formula & case & method & remark & reaction energy (each species adsorbed separately) [eV] \\
\hline
NH3(ads) → NH2(ads) + H(ads) on Mo(110) at a F precoverage of 7.1 nm⁻² & surface cell area 1.12 nm² & r2SCAN+rVV10//rev-vdW-DF2 & not checked against measurements & -0.50 \\
CHCHCCH* + O* → CHCHCC* + OH* on Ru(10-15) & - & optB88-vdW//rev-vdW-DF2 & not checked against measurements & 0.11 \\